DFT results

gas-phase dissociative ionization e⁻ + ZnMe(OtBu) → ZnMe + OtBu⁺ (rearranged) + 2 e⁻ / B2GP-PLYP-D3(BJ)//ωB97X-D3(BJ) (remark: not checked against measurements) / thermochemical threshold E_th(0 K) 9.72 eV
the gas-phase dissociative ionization e⁻ + GaBr3(OMe2) → GaBr3 + Me2O⁺ + 2 e⁻ / PBE0-D3(BJ)//ωB97X-D3(BJ) (remark: not checked against measurements) / thermochemical threshold E_th(0 K) 10.50 eV
gas-phase dissociative electron attachment e⁻ + MoO(NMe2) → Mo(NMe2) + O⁻ / r2SCAN-D4//ωB97X-D3(BJ) (remark: not checked against measurements) / thermochemical threshold E_th(0 K) 5.29 eV
gas-phase dissociative ionization e⁻ + SeMe(NCO) → Se(NCO)⁺ + CH3 + 2 e⁻ / PBE0-D3(BJ)//ωB97X-D3(BJ) (remark: not checked against measurements) / thermochemical threshold E_th(0 K) 11.55 eV
gas-phase dissociative ionization e⁻ + SbH2(iPr) → SbH(iPr) + H⁺ + 2 e⁻ / PBE0-D3(BJ)//ωB97X-D3(BJ) (remark: not checked against measurements) / thermochemical threshold E_th(0 K) 16.35 eV
gas-phase ion-pair formation e⁻ + InMe(PH3) → In(PH3)⁺ + CH3⁻ + e⁻ / ωB97M-V//ωB97X-D3(BJ) (remark: not checked against measurements) / thermochemical threshold E_th(0 K) 7.44 eV
electron-impact ion-pair formation from gas-phase ZrF4(C2H4) giving ZrF3(C2H4)⁺ and F⁻ / r2SCAN-D4//ωB97X-D3(BJ) (remark: not checked against measurements) / thermochemical threshold E_th(0 K) 9.79 eV
gas-phase electron-impact dissociative ionization e + RhCl4 → RhCl3⁺ + Cl + 2e / CCSD(T)//ωB97X-D3(BJ) (remark: not checked against measurements; a ground state's spin is unsure) / thermochemical threshold E_th(0 K) 11.92 eV
dissociative (e,2e) reaction of gas-phase CoF2Cl leading to neutral CoF2 and the Cl⁺ ion / r2SCAN-D4//ωB97X-D3(BJ) (remark: not checked against measurements) / thermochemical threshold E_th(0 K) 15.75 eV
the gas-phase ion-pair formation e⁻ + IrOCl2 → IrCl2⁺ + O⁻ + e⁻ / r2SCAN-D4//ωB97X-D3(BJ) (remark: not checked against measurements) / thermochemical threshold E_th(0 K) 12.88 eV
gas-phase electron-impact dissociative ionization Si(CF3)4 + e⁻ → CF3⁺ + Si(CF3)3 + 2e⁻ / PBE0-D3(BJ)//ωB97X-D3(BJ) (remark: not checked against measurements) / thermochemical threshold E_th(0 K) 12.39 eV
electron-impact ion-pair formation from gas-phase WClBr giving WBr⁺ and Cl⁻ / B2GP-PLYP-D3(BJ)//ωB97X-D3(BJ) (remark: not checked against measurements; a ground state's spin is unsure) / thermochemical threshold E_th(0 K) 8.79 eV
gas-phase DEA channel Mn(OH)(CO)3 + e⁻ → Mn(CO)3⁻ + OH / PBE0-D3(BJ)//ωB97X-D3(BJ) (remark: not checked against measurements; the double hybrid and the other functionals disagree; a ground state's spin is unsure) / thermochemical threshold E_th(0 K) 2.54 eV
gas-phase electron-impact dissociative ionization e + LaOBr → LaO⁺ + Br + 2e / ωB97M-V//ωB97X-D3(BJ) (remark: not checked against measurements) / thermochemical threshold E_th(0 K) 9.44 eV
gas-phase dissociative electron attachment e⁻ + InCl2(OSiMe3) → InCl2 + OSiMe3⁻ / r2SCAN-D4//ωB97X-D3(BJ) (remark: not checked against measurements) / thermochemical threshold E_th(0 K) 0.69 eV
the gas-phase dissociative electron attachment e⁻ + Si(nBu)F2 → Si(nBu)F + F⁻ / CCSD(T)//ωB97X-D3(BJ) (remark: not checked against measurements) / thermochemical threshold E_th(0 K) 1.84 eV